First-principles data

Q: What does HSE06 at r2SCAN's lattice give for a defect pair of a P-for-Si substitution and a Cl-for-C substitution in 4H-silicon carbide (4H host, defect with charge +1 and Cs point-group symmetry)?
A: The average P–C bond length over 3 bonds to the defect P is 1.808 Å.